At the HSE06 level, cadmium replacing aluminum in yttrium aluminum garnet (YAG) (16a site, CN = 6 (O), d_avg = 1.92 Å) (remark: a lower state may be missing; a further charge may be stable; not checked against measurements) shows an upper limit of the stable charge-state range of 1 e and a lowest thermodynamically stable charge state of -1 e.
According to r2SCAN, Ga on As's site in zinc-blende GaAs (F-43m) (net spin 3 μB at charge +1 and 2 μB at charge 0) (remark: the spin is unsure; one charge would lose its carrier to a band) has a mass-weighted structural difference ΔQ = (Σ mi ΔR_i²)^½ between charge states +1 and 0 of 2.32 amu^½ Å and a maximum displacement of any atom between the q = +1 and q = 0 geometries of 0.10 Å.
At the r2SCAN+rVV10 level, wurtzite ZnO with Be on 8.33% of the cation sites ((0001) film at +1% biaxial strain, one quasi-random Zn44Be4O48 cell, uniform polarization reversal through the layered hexagonal structure) (remark: this method missed its lab check; real films switch at far lower fields) shows an Ec (intrinsic, max. path slope, forward) of 26.0 MV/cm and a backward-switching intrinsic Ec, from the steepest gradient of the energy–polarization path of 25.9 MV/cm.
At the HSE06 on r2SCAN geometries level, O on As's site at the As core of the 90° Shockley partial in BAs (F-43m) (Burgers vector 1/6⟨112⟩, line along ⟨110⟩, glide plane (111), core structure: glide set, with the double-period reconstruction, one defect per 13.5 Å of line) (remark: not checked against measurements; an electronic state is unsure) shows an equilibrium charge state q at the dislocation core for EF = E_VBM + 46% of Eg of -1 e, a thermodynamically stable defect charge state in bulk, EF at 46% of the band gap above the VBM of 0.00 e, an ε(+1/0) − E_VBM in the bulk of 0.44 eV and an ε(0/-1) − E_VBM in the bulk of 0.98 eV.
At the RPBE//rev-vdW-DF2 level, the reaction of adsorbed cyclo[C(CHCH)CH(O)CHCHCH] with adsorbed O to adsorbed cyclo[C(CHC)CH(O)CHCHCH] and OH on Rh(100) (remark: not checked against measurements) shows an energy change of the surface reaction, each species adsorbed on its own of -0.14 eV.
At the r2SCAN level, an O atom (bonded to 3 Ga; 3.09 Å from the defect) at interstitial H (charge -1; as a hydroxyl; nearest metals Ga at 2.4 Å, Ga at 2.4 Å, Ga at 2.5 Å, Ga at 3.0 Å and Ga at 3.2 Å) in Ga2O3 (amorphous) (remark: not checked against measurements; a learned potential made the glass; metals trap two of the electrons; without the cell's charged background, about 0.2 eV higher per unit of positive charge; with the core hole its sign may differ) shows an O 1s binding energy shift in the initial-state approximation, relative to the O mean in the pristine film of -0.15 eV and a defect-induced initial-state shift in the O 1s binding energy of the same atom of 0.26 eV.
According to rev-vdW-DF2, the reaction CF3CO* → CCF3* + O* on Ir(100) has an O–C distance in the transition state, breaking bond of 2.03 Å, an imaginary frequency of the transition state (magnitude, rigid slab) of 363 1/cm, a net atomic Bader charges summed over the adsorbate in the transition state of -0.97 e and a ZPE(TS) − ZPE(reactant state) of -0.05 eV.
According to LAK on r2SCAN geometries, the F-43m InSb host with mercury incorporated at 3.12% of the indium lattice positions (4.5×10²⁰ cm⁻³) (neutral dopant repeated periodically, cell clamped at the dopant-free r2SCAN+rVV10 lattice, SO coupling ignored) (remark: not checked against measurements) has a host-core-aligned shift of the valence band maximum (VBM) with doping of 0.090 eV, a retained spectral weight at the valence band maximum (VBM) of 96 %, a proportion of the VBM wavefunction residing on Hg of 2.0 %, an EC(doped) − EC(undoped) with the host cores aligned of 0.025 eV, an unfolded spectral weight of the conduction band minimum of 100 % and a Hg character of the CBM of 1.3 %.
According to HSE06, an extra Al atom on the surface of free-standing puckered monolayer GeSe (remark: the same atoms are lower as another defect; not checked against measurements) has a zero-charge defect formation energy, bulk fcc aluminum reservoir of 1.63 eV.
At the PBEsol on rescaled r2SCAN geometries level, a freestanding 0.51 nm thick membrane with (10-10) surface orientation, made of Ti (titanium) (P6_3/mmc) (atomic layers: 4, termination: Ti (both surfaces), as-cut outer layer spacing: 0.85 Å) (remark: a lower magnetic state may have been missed; functionals differ widely on its moments) shows a highest atom-resolved magnetic moment of 0.34 Bohr magnetons, a lowest site magnetic moment (largest moment taken as positive) of -0.01 Bohr magnetons and a summed site magnetic moments Σm_i per 4-atom cell of 0.66 Bohr magnetons.
According to RPBE on r2SCAN+rVV10 geometries, a wurtzite Al0.67Sc0.33N(0001) thin-film capacitor with its top and bottom Pt(111) electrodes shorted together (8 cation planes thick, ordered alloy with zigzag chains of the rarer cation, fcc Pt strained to fit the film, abrupt single-domain model, with Hf in place of all the outermost cations at its top interface, polarized toward the top interface) (remark: not checked against measurements) has an internal electric field along the film normal (positive along the polarization) of -3.1 MV/cm.
According to rev-vdW-DF2, the band of the antisymmetric N-H stretch of NH2 bonded to Hf (one mode per cell) at the reacting site after the step O-HfBr3* + NH3 → O-HfBr2(NH2)* + HBr (earlier: HfBr4 binds at O-H and loses Br as HBr) on low-cristobalite SiO2(101) (single-silanol coverage: 4.9 nm⁻²) (cell covering 1.6 square nanometres) (remark: the product may have lower forms) has a mean length of the bonds involved in the stretch of 1.024 Å.
According to HSE06 on r2SCAN geometries, a recoiling Ga atom in GaSb (F-43m) (bonded to 4 Sb, 144-atom cell at 0 K, kicked about 3° off [-1-1-1], 68° from pointing at a bonded neighbour, on a line that passes 2.3 Å from the Sb atom 4.5 Å ahead, one trajectory after a recoil of 6.31 eV) (remark: not checked against measurements) has a total formation energy of the relaxed residual defects of 4.66 eV.
According to r2SCAN+rVV10, a C atom (bonded to 3 H and N; one of 6 alike) of intact adsorbed HfCp(NMe2)3 on bare InP(110) surface (surface coverage 0.68 nm⁻²) has a shortest C-H bond distance of 1.09 Å, a maximum C–H bond length of 1.10 Å, an interatomic distance between bonded C and N atoms of 1.45 Å and a Δz above the uppermost heavy atom of the adsorbate-free surface of 5.7 Å.
According to r2SCAN+rVV10, the removal of one surface atom as Ag(g) on initially unpassivated silver (111) surface with fluorine adsorbed to an areal density of 13.9 atoms/nm² (simulation cell with a 0.86 nm² cross-section parallel to the surface) (remark: not checked against measurements; a rebuilt layer, which a real surface needn't reach; an upper bound) has an energy cost of removal at the easiest site found, with any ligands abstracted from the surface of 3.39 eV.
According to r2SCAN with a full core hole, an O atom (neighbours Ga at 1.86 Å (which has 4 O), In at 2.24 Å (5 O), In at 2.26 Å (7 O), In at 2.32 Å (5 O)) in amorphous phase of In-Ga-Zn-O with 3:2:1 cation stoichiometry (defect-free, melt-quenched sample 6, broadened by 1 eV, energy scale aligned to the experimental peak of ZnO) (remark: such values missed their lab check; a learned potential made the glass) has an E_onset (O K-edge, σ = 0.25 Mb) of 531.66 eV, an intensity-weighted mean energy of the O K-edge absorption (528–548 eV) of 538.56 eV, a position of the 1st of 3 absorption peaks at the O K edge of 533.2 eV, an O K-edge NEXAFS peak energy (2nd peak out of 3) of 537.1 eV and an energy of the 3rd of 3 absorption maxima at the oxygen K edge of 539.6 eV.
According to harmonic transition-state theory on optB88-vdW//rev-vdW-DF2, Cl transfer from adsorbed NiCl2 to the Ni/Si-terminated NiSi(010) surface (unit cell with b < a < c) to give NiCl* and Cl* (remark: the same calculation in rev-vdW-DF2 missed its lab check on barriers; the saddle has no imaginary mode on a rigid slab; it probably has a faster way to split) has a log10(k1/s⁻¹), forward step, T = 200 °C of 12.4, a log10(k1/s⁻¹), forward step, T = 300 °C of 12.4, a log10(k1/s⁻¹), forward step, T = 400 °C of 12.4, a common logarithm of the rate constant of the back reaction in s⁻¹ per site, at 300 °C and unit coverages of 7.4 and a log10 of the reactive uptake coefficient per gas-surface collision at T = 300 °C of 0.0.
According to r2SCAN ΔSCF, a Zn atom (neighbours O at 2.01, 2.02, 2.03, 2.08 and 2.44 Å; nearest metal Zn at 2.79 Å) in amorphous phase of In-Ga-Zn-O with 10:1:1 cation stoichiometry (pristine, quenched model 6) (remark: not checked against measurements; a learned potential made the glass) has a ΔBE(Zn 2p) relative to the Zn mean in the defect-free film of 0.04 eV.
At the RPBE//rev-vdW-DF2 level, the reaction Ru(PhEt)(chd)* → Ru(PhEt)* + chd* on Ru(10-11) (PhEt: ethylbenzene, chd: 1,3-cyclohexadiene) (remark: this method puts whole depositions too far uphill; an adsorbed state has a lower form, perhaps behind a barrier) shows an energy change of the surface reaction, each species adsorbed on its own of -2.20 eV.
At the r2SCAN+rVV10 level, perovskite BaTiO3 with 4 Ca for Ba and 4 Zr for Ti in 8 formula units (one quasi-random cell, stress-free, space group P1) (remark: not checked against measurements) shows a ⟨Ba–X⟩ bond length of 2.812 Å, a smallest nearest-neighbor distance around Ba of 2.615 Å, an effective co-ordination number of barium of 10.4, a maximum Ba displacement from the ideal position of 0.18 Å, a ⟨Ca–X⟩ bond length of 2.526 Å and a smallest nearest-neighbor distance around Ca of 2.344 Å.
According to DD-PBE0 on HSE06 geometries, niobium replacing hafnium neighboring aluminum replacing hafnium in baddeleyite-type hafnia (charge -1, spin 1/2, about C1 symmetry, nucleus: Nb with 7 O at 2.02 to 2.25 Å, part of the defect and with the most spin) has a Voronoi spin population of the atom of 0.753 electrons.
At the r2SCAN+rVV10 level, a neutral Y atom on In's site in clean InN (10-10) facet (cell cross-section 1.61 nm² parallel to the surface) shows a q_Bader(Y), first atomic layer of 1.99 e, an Y Bader charge, second atomic layer of 2.01 e, a Bader charge of Y in the second subsurface layer of 2.01 e, a net Bader charge on the Y atom, fourth atomic layer of 2.01 e and a Bader partial charge on yttrium in the 6th atomic layer of 2.01 e.
At the RPBE//rev-vdW-DF2 level, adsorbed SiH3SiHSiH3 on a CoSi(100) surface terminated by cobalt and silicon and already carrying 2.6 acetylacetonate ligands per square nanometer (1.56 nm² cell, acac: acetylacetonate) (remark: the same calculation in rev-vdW-DF2 missed its lab check on clean surfaces; the clean surface's cell may differ in width) shows a ΔΔE_ads vs. clean surface (positive = weaker binding) of 2.00 eV.
According to r2SCAN, H at the Σ27 (115)[1-10] symmetric tilt grain boundary of fcc Cu (1.0 solute atoms/nm²) (remark: this method missed its lab check; may depend on the cell's size) has a strongest-binding-site segregation energy, relative to the most stable site in bulk Cu (negative if bound) of -0.14 eV.